{"formula": "Mo_Ni at the Σ5 (310)[001] STGB of CsCl-type NiAl", "case": "solute swapped for a Ni atom 2.0 Å from the plane of the boundary, one per 0.78 nm² of boundary area", "xc": "DFT-r2SCAN", "remark": "not checked against measurements", "segregation energy E_seg (zero: solute substituting in bulk NiAl, negative: bound) [eV]": -0.40}
{"formula": "copper substituting for aluminum at the coincidence interface of NiAl(110) with N-terminated wurtzite-type AlN(000-1)", "case": "solute on an Al site, 0.9 Å from the interface, 0.93 nm²/solute, 8:11 matched surface cells, rotated 12.4°, AlN strained by 3.7%/-2.7%", "xc": "DFT-r2SCAN", "remark": "not checked against measurements; an idealized interface, with no sites tried inside the AlN", "segregation energy E_seg (zero: solute substituting in bulk NiAl, negative: bound) [eV]": -0.25}